Computed values

ordered MgSe0.4Te0.6 (C2/m, monoclinic)
functional: DFT-PBE
shortest center-to-vertex distance in the Mg coordination polyhedron: 2.719 Å
largest Mg–ligand distance in the first coordination shell: 3.059 Å

MgCd2HgTe4 (Pm, monoclinic)
functional: DFT (LDA)
shortest center-to-vertex distance in the Mg coordination polyhedron: 2.759 Å
largest Mg–ligand distance in the first coordination shell: 2.768 Å